{"formula": "HgCd4SSe4", "sg": "R3m, rhombohedral", "case": "+1.6% biaxial strain in the (0001) plane", "xc": "r²SCAN+D4+SOC", "strain energy E_s [meV/atom]": 3.851, "average in-plane stress (tensile positive) [GPa]": 1.377}
{"formula": "C54 Al2Ru", "case": "+1% biaxial strain in the (100) plane, other dimensions held", "xc": "r²SCAN+SOC", "strain energy E_s [meV/atom]": 3.839, "average in-plane stress (tensile positive) [GPa]": 4.366}
{"formula": "BN", "sg": "F-43m", "case": "+2.25% shear strain between [110] and [001]", "xc": "PBEsol", "strain energy E_s [meV/atom]": 4.228, "shear stress [GPa]": 10.26}
{"formula": "gamma-GaSe", "sg": "R3m", "case": "+1.5% shear strain between [11-20] and [1-100]", "xc": "SCAN+rVV10", "strain energy E_s [meV/atom]": 0.716, "shear stress [GPa]": 0.646}